First-principles data

Co₃CuNi in Cm by r2SCAN meta-GGA → volume 10.9 Å³/atom
Sc₂Sb₂Se₃Te₃, ultrathin sheet by r2SCAN meta-GGA → calculated widest gap near the Fermi level 1.006 eV, calculated gap between filled and empty levels 1.006 eV
(1 1 0) TaNbMoMn surface in F4̄3m, 8.8 Å slab by HSE06 hybrid DFT (remark: doubtful: it includes the strain energy of another functional's geometry) → surface energy 2.99 J/m2
KNaNbOF5 in P4/nmm by PBEsol+DMFT → calculated band gap 5.00 eV